Calculated properties

Compound  Case  Theory  Remark  Transition level above valence band of ZnO (+2/+1) [eV]  Transition level above valence band of ZnO (+2/0) [eV]
O vacancy near the a-Al2O3/ZnO(11-20) interface  interface 2, depth 4.2 Å into a-Al2O3, 3 aluminum neighbors  HISS  one site in one model; one charge is only metastable; not converged with the cell's size; a lower structure may be missing; the same calculation in HSE06 missed its lab check  6.12  4.70